Computed values

GaAl3N4 (Pm) was studied in r²SCAN, where its B0 equals 208 GPa.
Within r²SCAN, Co2Al (Cmcm) is found to have a B0 of 171 GPa.
Within r²SCAN+U, CoSnO3 (R-3) is found to have a B0 of 174 GPa.
Ag2GaBSe4 (I-4) was studied in r²SCAN, where its B0 equals 66 GPa.
La4As2PSe (P2/m) was studied in r²SCAN+rVV10, where its B0 equals 75 GPa.
Nb4ZnC2P (P-6m2) was studied in r²SCAN, where its B0 equals 187 GPa.
BaTi4O6 (Pmm2) was studied in r²SCAN+U, where its B0 equals 174 GPa.
C13H18N4S (P-1) was studied in r²SCAN+rVV10, where its B0 equals 11 GPa.
Within r²SCAN, CaNiGa (P4/nmm) is found to have a B0 of 53 GPa.
Lu2Nb2O7 (Fd-3m) was studied in r²SCAN, where its B0 equals 196 GPa.
ScTiRuO6 (P-31c) was studied in r²SCAN, where its B0 equals 187 GPa.
Within r²SCAN, CaTl3 (Pm-3m) is found to have a B0 of 37 GPa.
CaLa3Bi2 (P-4m2) was studied in r²SCAN+rVV10, where its B0 equals 48 GPa.
Within r²SCAN+rVV10, C6H12N2O2S (P-1) is found to have a B0 of 14 GPa.
Ti3Ga2Sn (Cmmm) was studied in r²SCAN, where its B0 equals 111 GPa.
Within r²SCAN, Al2O3 (P-31c) is found to have a B0 of 209 GPa. Measurements on Al2O3 (phase not stated) find a bulk modulus of 252.1 GPa (adiabatic, ultrasonic).
Within r²SCAN, LaSc2Ge4 (Immm) is found to have a B0 of 79 GPa.
Within r²SCAN, La2PtN2 (I4/mmm) is found to have a B0 of 127 GPa.
Nb2Ni2Al (Cmmm) was studied in r²SCAN, where its B0 equals 185 GPa.
Y3ZnAl3Si2 (P-62m) was studied in r²SCAN, where its B0 equals 89 GPa.
Ca2Co12P7 (P-6) was studied in r²SCAN, where its B0 equals 183 GPa.
Within r²SCAN+U, TlMnF4·H2O (C2/c) is found to have a B0 of 28 GPa.
Within r²SCAN+U+rVV10, NiS2O6F2 (P-3) is found to have a B0 of 26 GPa.
Within r²SCAN, gamma2-CoZn13 is found to have a B0 of 103 GPa.